DFT results

(111)-stacked superlattice of perovskite-structured BaTiO3 and CaTiO3, 3 and 1 cation planes in turn, stress-free by HSE06 on r2SCAN+rVV10 geometries (remark: not checked against measurements) -> energy relative to 0.75 perovskite BaTiO3 + 0.25 perovskite CaTiO3 108.7 meV per formula unit